First-principles data

Crystal & Case & Theory & Remark & Result \\
\hline
F interstitial in amorphous InGaZnO$_{4}$ & mean across sites & DD-PBE0 + transition-state theory with r²SCAN prefactors & a learned potential made the glass; not checked against measurements; a lower hop is often missed; one hop doesn't show how mobile it is & log10 of the lowest-barrier hop rate per second, charge -1, F moving to another site, at 100 °C -2.0; log10 of the lowest-barrier hop rate per second, charge -1, F moving to another site, at 250 °C 2.2; log10 of the lowest-barrier hop rate per second, charge -1, F moving to another site, at 400 °C 4.6 \\
amorphous SiO$_{2}$ with a free OH density of 1.4 nm⁻² & etch step (*O)3Si(OH) + HF(g) + NH3(g) → (*O)2SiF(OH) + *OH + NH3(g) (HF breaking the Si-O back bond, with NH3 as the proton's relay), surface Si with pre-reaction bonds to O of 1.62, 1.64, 1.64 and 1.66 Å, of which the 1.66 Å one breaks, lateral cell area 1.45 nm² & r²SCAN+rVV10 & not checked against measurements; one patch of a glass that a learned potential made; one site of one small amorphous model; the surface is metastable, as it has a lower form & energy change on co-adsorbing the two unreacted molecules (negative means bound) -2.17 eV; ΔE$_{rxn}$ with reactants and products at infinite separation -2.25 eV; ΔE$_{rxn}$ (separated reactants → separated products, best site found) -2.32 eV; reaction energy from separated reactants to adsorbed products -3.03 eV; E$_{des}$ of the gaseous product 0.79 eV \\